Computed values

At the DFT-PBEsol level, CsVI6 [C2/m, no. 12] shows a cell volume per atom of 40.6 Å3/atom.